- rhombohedral PbGeO₃ (lead metagermanate) [R3̄c], neutral Ge vacancy, pure-element reservoirs, 40-atom supercell: MACE-MPA-0+D3(BJ) (machine-learned potential) defect formation energy 5.05 eV
- trigonal GeBrI [P3m1], nanosheet, 3L: HSE06@PBE calculated lowest direct band-gap energy E_dir 2.559 eV
- rock-salt InN [Fm-3m], (001) surface, 16.3 Å film: GGA-PBEsol (remark: doubtful) average DOS within approximately ±0.2 eV of the Fermi level 0.057 states/eV per atom
- trigonal Mo₄SSe₇ [P3m1], As dopant on a Se site (site 4 of 7), 1 in every 21 substituted: PBE+D3(BJ) lattice constant a 3.264 angstrom, c-axis length 25.08 angstrom, avg. dopant–NN distance (3 neighbors) 2.524 angstrom, relative variation of the volume per atom -0.628 %
- InGaO3 [Cm]: mBJ calculated widest band gap in the vicinity of the Fermi level 3.154 eV, calculated occupied-unoccupied gap 3.154 eV [lab value: InGaO3 (β-Ga2O3 type, C2/m): band gap = 3.3 eV (approximate)]
- orthorhombic Co₄HfZrGe₄ [Cmmm]: GGA-PBEsol average DOS within approximately ±0.4 eV of the Fermi level 0.690 states/eV per atom
- Ag2Ni3Sn2 [Cm], (010) surface, 8.0 Å film: GGA-PBEsol calculated band gap 0.00 eV
- monoclinic MgZnSi₂N₄ [P2₁], C dopant on a N site (site 4 of 4), 6.25% C-doped: PBE0@PBE calculated occupied-unoccupied gap 2.563 eV, net μ_spin per cell 1 μB, highest spin magnetic moment among all atomic sites 0.201 μB